First-principles data

Pb2ScBiO6 [R-3] by HSE06 → conduction-band effective mass 0.54 m0
ordered Mg0.5Cd0.5S [P3m1], biaxially strained by +2% in the (10-10) plane, cell otherwise fixed by HSE06 → conduction-band effective mass 0.22 m0
InAl4P4Sb [R3m], +3% isotropic strain within the (0001) plane by r²SCAN → conduction-band effective mass 0.38 m0
YLiO2 [P6_3/mmc] by SCAN → conduction-band effective mass 0.53 m0